RPBE ΔSCF on r2SCAN+rVV10 geometries predicts that an S atom (in SH; bonded to H, and to Si of the surface) of reacted H2S (split into SH (on Si) and H (on Si)) on clean NiSi(010) slab (Miller indices referred to the Pnma cell with b shortest) (areal coverage of 0.89 per square nanometer) (remark: not checked against measurements; the thin slab distorts; the surface is metastable, as it has a lower form; other products may be lower) has a ΔE_B(S 2p3/2) relative to S bound to 2 H in H2S(g), with the adsorbate-free work function φ added to the Fermi-referenced E_B of -3.57 eV. r²SCAN predicts that Ir (Fm-3m) (relaxed (111)[11-2] shear, constant hydrostatic P = 4 GPa, stress and strain measured from the pressurized state) has a relative volume change at 1.4% shear strain of 0.0 %, a relative volume change at 3.5% shear strain of 0.1 %, a relative volume change at 7% shear strain of 0.3 % and a relative volume change at 10.5% shear strain of 0.6 %. RPBE//rev-vdW-DF2 gives the dissociation of adsorbed Ru(CH3C(O)CHC(CH2)O)(acac) into Ru(acac)* and CH3C(O)CHC(CH2)O* on Ru(10-15) (acac: acetylacetonate) an E_a from the adsorbed reactant of 1.22 eV. HSE06+D3(BJ)//r2SCAN+rVV10 predicts that the Cu_n cluster (n = 6) on Si(100)-(2×1) precovered with one NH2 + H pair per dimer, all NH2 on a single side of the dimer row (non-reacted adsorption configuration) (remark: the same calculation in r2SCAN+rVV10 missed its lab check; an atom lies within the surface; a larger cell may hold a lower, longer shape; rests on an intact structure that is metastable against reacting with the surface; the flat form isn't level) has an energy of the heaped or upright form less the flat-lying form of -0.49 eV. r2SCAN+rVV10 gives the etch step (*N)2(*NH)Si(NH2) + HF(g) + NH3(g) → (*N)2(*NH)SiF + NH3(g) + NH3(g) (HF replacing NH2, with NH3 as the proton's relay) on amorphous Si3N4 with NH2 and NH surface densities of 4.3 and 4.3 nm⁻² (four-coordinate Si site, Si-N = 1.71/1.71/1.81/1.85 Å in the initial state, 1.71 Å bond dissociates, 1.16 nm² periodic cell) (remark: one patch of a glass that a learned potential made; one site of one small amorphous model; the surface is metastable, as it has a lower form) a position of the slab's highest filled level prior to reaction, with the vacuum level set to zero of -4.52 eV and a lowest unoccupied level of the slab relative to the vacuum level before reaction of -0.78 eV. RPBE//rev-vdW-DF2 predicts that the reaction Ti(CH3CH(CH3)O)3N* + H* → Ti(CH3CH(CH3)O)2N* + CH3CH(CH3)OH* on N/Ti-terminated TiN(100) (remark: the saddle is only one stage's, and another may be higher; DFT didn't follow the whole path) has an E_a relative to separately adsorbed reactants of 0.97 eV. r2SCAN-D4/SMD//B3LYP-D4 gives aqueous-phase Si–H bond breaking induced by F⁻ in the Si(SiH3)3–H cluster representing Si (with 3 extra water molecules treated explicitly, 1 mol L⁻¹ etchant, direct pathway involving no adduct) (remark: this method missed its lab check; the change with temperature is unreliable) a log10 of the Eyring rate constant per bond (s⁻¹) at 80 °C and 1 M etchant of -6.6. HSE gives substitutional Cd on the Al site (Cd(Al)) in sapphire (Al2O3) (lowest-energy configuration for each charge state) (remark: not checked against measurements) a (1-/0) acceptor level above the valence band of 1.31 eV, a pressure dependence of the (0/-1) level above E_V, d(E_T − E_V)/dP of 9 meV/GPa and a pressure coefficient of the depth of the (0/-1) charge transition level below the conduction band edge of 43 meV/GPa. RPBE predicts that a 3-atom Ta cluster on Mo(110) (lowest form found, unreacted with the surface) (remark: the same calculation in r2SCAN+rVV10 missed its lab check) has a binding energy per atom relative to isolated adatoms (positive = bound) of 0.44 eV, an E_detach (one atom to an isolated adatom) of 0.79 eV, an energy per metal atom referenced to the bulk phase of the metal of 0.62 eV and an E_b = (E_slab + n E_atom − E_cluster/slab)/n of 6.85 eV. LAK on r2SCAN geometries predicts that an O atom (bonded to 3 In; 2.66 Å from the defect) at an O vacancy holding one H (charge -1; as H on metal; the missing O was bonded to 3 In; nearest metals In at 1.6 Å, In at 1.9 Å, In at 2.1 Å, Zn at 3.0 Å and Zn at 3.3 Å) in a-InGaZnO4 at a low density of 4.75 g/cm³ (remark: such values missed their lab check; a learned potential made the glass; it may ionize in a larger cell; metals trap two of the electrons, and in HSE06 such forms are almost never as stable as charge +1) has an oxygen-17 quadrupolar coupling C_Q of -2.92 MHz. r2SCAN+rVV10 gives Sb on Ge's site in free-standing monolayer GeSe (puckered) (remark: a lower bound, as the guest's own compounds aren't counted; not checked against measurements) an E^f[D^0] at the Ge-rich limit, with solid Sb as the Sb reservoir of 0.90 eV and an E^f[D^0] at the Se-rich limit, with solid Sb as the Sb reservoir of 0.74 eV. HISS gives substitutional C on the O site paired with an interstitial H atom (C(O)–H(i)) in m-HfO2 (3-fold Hf-coordinated O site, mean distance 2.08 Å, total magnetic moment 1 μB for q = +2 and 0 μB for q = +1) (remark: it has rearranged away from the named sites; one charge is never the lowest (negative U); the host also self-traps holes; such values missed their lab check) a vertical transition energy for radiative hole capture, initial charge state +1 of 1.80 eV and a vertical photoionization energy for hole emission from charge state +2 of 4.25 eV. HSE06-D3(BJ)//r2SCAN+rVV10 predicts that the reaction Al* + 3 F* + 3 CH4(g) → Al vacancy + Al(CH3)3(g) + 3 HF(g) at a top Al atom (originally bonded to 4 F and 2 O) on glassy AlOF (on a reconstructed surface, cell area 1.39 nm²) (remark: r2SCAN+rVV10 missed its lab check on which materials etch; one site of one small amorphous model) has a net reaction energy per atom removed of 10.85 eV. HSE predicts that monoclinic (P21/c) ZrO2 (stress-free) (remark: not checked against measurements) has a tr(ε_∞)/3 of 4.52. HSE06 ΔSCF on r2SCAN+rVV10 geometries gives a surface Ga atom (bonded to 3 N, and to N of the adsorbate; level with the adsorbate-free surface's top heavy atom; Ga-N 1.92 to 1.95 Å, Ga-adsorbate N 2.02 Å; one of 2 alike) beside the adsorbed product of the step Hf(NMe2)4 → Hf(NMe2)3* + NMe2* on clean GaN(10-10) surface (areal coverage of 1.01 per square nanometer) (remark: its lab check passed, but had no case like this; its calibration, in a metal, may not carry over; the product may have lower forms) an E_B(Ga 2p3/2) (adsorbate-free surface E_vac = 0, calibrated to one experimental line) of 1122.09 eV. transition-state theory on rev-vdW-DF2//r2SCAN+rVV10 predicts that the etch step H2O2(g) → H2O (near the surface, with no covalent bond to it) + O (on the site's neighbour Si and a further Ge), with the surface's Si-Ge parted (the first reaction of H2O2 near the Si-Si back bond of (*Ge)(*GeH)(*Si)SiH) on (2×1)-reconstructed Si0.5Ge0.5(100) surface with each dimer atom terminated by one hydrogen atom (at a site with one Si that starts bonded to Si at 2.36, Si at 2.36, Si at 2.39 and Ge at 2.41 Å, 1.22 nm² cell) (remark: r2SCAN+rVV10 missed its lab check on barriers; another bond may react more easily; one random arrangement of the alloy) has a log10 reaction rate (s⁻¹ per free site, from gas, 1 Torr, 25 °C) of -1.3, a log10 reaction rate (s⁻¹ per free site, from gas, 1 Torr, 250 °C) of 0.5, a log10 reaction rate (s⁻¹ per free site, from gas, 1 Torr, 600 °C) of 1.7, a log₁₀[k(25 °C)/s⁻¹] for reaction from the adsorbed complex of 4.6, a log₁₀[k(250 °C)/s⁻¹] for reaction from the adsorbed complex of 8.0 and a log₁₀[k(600 °C)/s⁻¹] for reaction from the adsorbed complex of 9.9. r2SCAN on r2SCAN+rVV10 geometries predicts that a surface Co atom (bonded to 9 Co, and to O and C of the adsorbate; level with the adsorbate-free surface's top heavy atom; one of 2 alike) beside reacted Mo(CO)6 (split into C5MoO5 (on Co) and CO (on Co)) on adsorbate-free Co(0001) (areal coverage of 1.19 per square nanometer) (remark: other products may be lower) has a ground-state QTAIM charge of Co of 0.15 e, a QTAIM charge of Co in the presence of the core hole, including the hole's charge of 0.03 e, a ground-state local spin moment of Co of 1.80 μ_B, a m_spin at the Co site (core hole present) of 0.50 μ_B and a difference between the highest and lowest initial-state Co 2p3/2 shifts of like atoms of 0.10 eV. rev-vdW-DF2 predicts that the Al(N(CH3)2)2Cl surface species on the (Al,Sc)-terminated Al3Sc(111) facet has a zero-point energy change on adsorption (ΔZPE) of 0.04 eV, a net Bader charge of the adsorbate of -0.71 e, a work function shift on adsorption at 1 adsorbate per 1.16 nm² of -0.26 eV and a highest harmonic vibrational frequency of the adsorbate of 3031 1/cm. RPBE gives an Al-vacancy complex (Al(Cu)–v(Cu)) in fcc Cu (in the most stable geometry along its diffusion pathway) (remark: a rival form or path lies close; the same calculation in PBEsol missed its lab check) a defect relaxation volume of -2.0 Å³. ωB97M-V/C-PCM//B3LYP-D4 predicts that the aqueous cleavage of the Y-O bond of YCl2(H2O)-OY(OH)2(H2O) (a cluster model of Y2O3) by water (3 further explicit waters, in pure water, hydrolysis) (remark: this method missed its lab check; the metal has fewer neighbors than in many solids, so may react far more easily than its film; the metal may hold too few waters; ωB97M-V's barriers on metals are below measured ones; forms with a further bridge, which can be much lower, were left out) has an activation free energy at 25 °C (largest rise from the reactants or any earlier minimum) of 36.8 kJ mol⁻¹ and a per-bond log10 TST rate (rate in s⁻¹) in water alone at T = 25 °C of 6.4. RPBE//r2SCAN+rVV10 predicts that the reaction O(surface) + 2 HF(g) → 2 F(surface) + H2O(g) on fluorinated bixbyite In2O3(111), with 3.4 bridging F per nm², after replacing 1.7 O per nm² by 2 F each (1.78 nm² cell) (remark: not checked against measurements) has an avg. reaction energy, zero to current coverage of -0.84 eV and a mean energy of reaction for raising the coverage from 1.1 per nm² to this value of -0.97 eV. ωB97M-V//r2SCAN+rVV10 predicts that the reaction O-W(NtBu)2(NMe2)* + H2O → O-W(NtBu)2(OH)* + HNMe2 (co-reactant's ligand exchange; following O-H* + W(NtBu)2(NMe2)2 → O-W(NtBu)2(NMe2)* + HNMe2; the grafted W is bonded to one O of the surface) on α-cristobalite SiO2(101) with 4.9 single Si-OH groups per nm² (in-plane supercell area 1.63 nm²) (remark: not checked against measurements) has a reactant adsorption energy (negative if bound) of -0.67 eV, a net reaction energy including product desorption, from separated reactants to separated products of 0.10 eV, an energy change from the separated reactants to the separated products, at the energetically preferred site found of -0.03 eV, a reaction energy ΔE, separated reactants → adsorbed products (before desorption) of -0.83 eV and an energy required to desorb the gaseous product of 0.93 eV. HSE gives an interstitial Si atom (Si(i)) in zinc blende AlP (F-43m) (remark: a lower state may be missing; the guest may have taken a host atom's site; this method missed its lab check) a (2+/4+) transition level above the valence band of 0.59 eV and a (2+/4+) transition level below the conduction band of 1.69 eV. r2SCAN+rVV10 with PBEsol's Born charges and ε∞ gives perovskite (SrTiO3)_8 containing 1 substitutional Si at Ti positions (fully relaxed, space group R-3, pseudocubic a ≤ b ≤ c, single-domain response at constant strain, 0 K) (remark: this method missed its lab check; omits the quantum motion that keeps real SrTiO3 non-polar) an effective k value along c over ±1 MV/cm of 174, an induced polarization along c at 1 MV/cm of 15.31 μC/cm2 and a W_st (1 MV/cm, E ∥ c) of 5.87 J/cm³. r²SCAN gives an O atom (bonded to 3 In and 1 Ga; 3.67 Å from the defect) at an O vacancy holding one H (charge -1; as H on metal; the missing O was bonded to 1 In and 2 Zn; nearest metals Zn at 1.9 Å, Zn at 2.2 Å, In at 2.4 Å, In at 2.8 Å and Zn at 3.1 Å) in amorphous mixed oxide of indium, gallium and zinc in the atomic proportions 2:1:3 (remark: such values missed their lab check; a learned potential made the glass; it may ionize in a larger cell; metals trap two of the electrons, and in HSE06 such forms are almost never as stable as charge +1) an oxygen-17 quadrupolar coupling C_Q of -2.82 MHz and an electric field gradient asymmetry parameter of 0.39. HISS gives an O vacancy with added 2 H near the interface of Si4O5N2 on Si(001) (distance from interface 1 into the amorphous Si4O5N2: 0.3 Å) (remark: one site in one model; not checked against measurements) an E_bind(2 H) referenced to free atoms, positive for binding, q = 0 for both initial and final states of 5.31 eV, a binding energy (positive if bound) relative to 2 free H atoms (Fermi level at the VBM of Si) of 5.31 eV, a binding energy (positive if bound) relative to 2 free H atoms (Fermi level at mid-gap of Si) of 5.31 eV and a binding energy (positive if bound) relative to 2 free H atoms (Fermi level at the CBM of Si) of 5.31 eV. B2GP-PLYP-D3(BJ)//ωB97X-D3(BJ) gives the gas-phase ion-pair formation e⁻ + ZnCl(Me-amd) → Zn(Me-amd)⁺ + Cl⁻ + e⁻ (Me-amd: N,N'-dimethylacetamidinato) (remark: not checked against measurements) a thermochemical threshold E_th(0 K) of 7.62 eV. optB88-vdW//rev-vdW-DF2 predicts that HI on the Sc/Si-terminated ScSi(010) surface (c < a < b setting) (remark: the same calculation in rev-vdW-DF2 missed its lab check) has an adsorption energy E_ads (negative = bound) of -0.73 eV. r2SCAN on PBEsol geometries predicts that randomly distributed N interstitials in AlNi (Pm-3m) (defect-to-lattice-site ratio 6.1:100) has an approximate percentage of the projected density of states at E_F on Ni atoms of 89 %, an approximate percentage of the projected density of states at E_F on Al atoms of 8 % and an approximate percentage of the projected density of states at E_F on N atoms of 3 %. DFT-LDA predicts that w-AlN:Y with Y at 8.33% of cation sites, filling adjacent (0001) cation layers successively (Al44Y4N48 supercell, cell relaxed to zero stress, no domain walls) (remark: the same calculation in r2SCAN+rVV10 missed its lab check) has a piezoelectric charge coefficient (d33) of 7.7 pm/V, a piezoelectric charge coefficient (d31) of -3.2 pm/V, a piezoelectric charge coefficient (d15) of -4.7 pm/V and a film piezoelectric modulus d33,f under substrate clamping, along c of 5.30 pm/V. ωB97M-V/C-PCM//B3LYP-D4 predicts that the aqueous cleavage of the Si-N bond of Si(NH2)3-NHSiH3 (a cluster model of silicon nitride) by H2O2 (keeping its O-O bond) (3 further explicit waters, etchant at 1 mol/L, associative path) (remark: this method missed its lab check) has a Gibbs energy ΔG of the post-reactive complex relative to the reactants at infinite separation (25 °C) of -29.3 kJ mol⁻¹. r2SCAN-D4//PBE0-D3(BJ) gives the gas-phase reaction Ga(OMe)3 + H2S → Ga(OMe)2(SH) + MeOH (remark: not checked against measurements) a ΔrH(298 K) of -38.8 kJ mol⁻¹.